Simulation summary

Compound, Space group, System, Method, Volume per atom [Å3/atom]
AlB2N3, "Cmc2_1, No. 36", ε_biax = +1.6% in the (010) plane, DFT (PBE), 7.5